- tetragonal NbVCu₂Ge₄ [P4mm, No. 99], neutral Cu vacancy defect (Va_Cu), 32-atom cell, from the pure elements: vdW-DF-C09 (remark: doubtful: it includes the strain energy of another functional's geometry) formation energy 0.72 eV
- tetragonal Ti₂Ag [I4/mmm, No. 139], Ti-site Ga (Ga_Ti), 1 in 18: r2SCAN+SOC density of states within about 0.4 eV of the Fermi energy 0.696 states/eV per atom
- tetragonal BaPd₂GeAs [I4/mmm, No. 139]: PET-OMAD-S (machine-learned potential) ΔHf -0.75 eV atom⁻¹
- tetragonal WMoSn [I4/mmm, No. 139], Mo-site Mn (Mn_Mo), 1 in 10: hybrid DFT (HSE06) density of states within about 0.4 eV of the Fermi energy 0.298 states/eV per atom
- tetragonal SrCuIn₃ [I4mm, No. 107]: DFT (PBEsol) density of states within about 0.2 eV of the Fermi energy 0.379 states/eV per atom, G_VRH 26.65 GPa, aggregate Young's modulus Y (VRH) 68.64 GPa, elastic modulus C11 86.98 GPa, elastic modulus C12 23.50 GPa, elastic modulus C13 46.89 GPa
- trigonal Cs₂Y₂S₃Te [P3m1, No. 156], neutral S vacancy defect (Vac_S) (site 1 of 3), 32-atom cell, from the pure elements: hybrid DFT (HSE06) (remark: doubtful: it includes the strain energy of another functional's geometry) formation energy 5.01 eV
- tetragonal Ti₂NbPd₉ [P4/mmm, No. 123], neutral Nb vacancy defect (Vac_Nb), 48-atom cell: r2SCAN+SOC (remark: doubtful) density of states within about 0.4 eV of the Fermi energy 0.578 states/eV per atom
- (100) tetragonal PdNiAu₆ surface [I4/mmm, No. 139], 6.0 Å film: hybrid DFT (HSE06) (remark: doubtful: it includes the strain energy of another functional's geometry) surface energy σ 0.81 J/m²
- monoclinic Y₈P₃S₄ [C2/m, No. 12], neutral H in an interstitial position (Hᵢ), 30-atom cell, from the pure elements: r2SCAN+SOC formation energy -0.45 eV
- NaLiInGaS4 [I-4]: HSEsol reciprocal of the direction-averaged inverse hole effective mass 0.897 m0
- triclinic Zn₂Ga₂Al₃ [P1̄, No. 2], neutral Al vacancy defect (Vac_Al) (next to 6 Al, 3 Ga and 3 Zn), 28-atom cell: DFT-LDA density of states within about 0.4 eV of the Fermi energy 0.373 states/eV per atom
- B2 PdCu, Cu-site Pt (Pt_Cu), 6.25% Pt: r2SCAN+SOC density of states within about 0.4 eV of the Fermi energy 0.892 states/eV per atom